Simulation summary

## amorphous SiOCN containing 11 atomic percent hydrogen (modeled as Si40O40N18C10H14), reaction Si-O + CH3OH → Si-OCH3 + H-O of one molecule with one Si-O bond, one bond chosen as representative, 1.62 Å long, coordination 2 O + 2 N at the attacked Si and 2 Si at the leaving O, angle at that O 130°
PBE0-D3(BJ) on r²SCAN+rVV10 geometries results
remark: barely checked against measurements; the glass is a bond-switching model; probably about 0.2 eV too low, to judge by coupled cluster on molecules
energy of the transition state with respect to the separated reactants (free molecule and glass): 2.51 eV
barrier height from the molecule's lowest-energy configuration adjacent to the bond: 2.69 eV

## IrO2 adsorbate on Ir(100)
rev-vdW-DF2 results
remark: this method missed its lab check on binding energies
ΔG_ads (harmonic approximation, 200 °C, 10 Pa): -3.57 eV
ΔG_ads (harmonic approximation, 300 °C, 10 Pa): -3.28 eV
ΔG_ads (harmonic approximation, 400 °C, 10 Pa): -3.00 eV